First-principles data

compound & case & functional & Ge-Ge distance at the transition state (a bond that the reaction forms, shorter of two) [Å] & Ge-Ge distance at the transition state (a bond that the reaction forms, longer of two) [Å] & interatomic Ge–Ge distance at the TS for a bond that breaks [Å] & TS imaginary frequency (lower bound) [1/cm] \\
\hline
p(2×2) asymmetric-dimer structure of clean Ge(100) & reaction Ge2H6 → GeH3* + GeH3*, 1.28 nm² periodic slab model & r2SCAN+rVV10 & 2.66 & 2.70 & 2.66 & 133 \\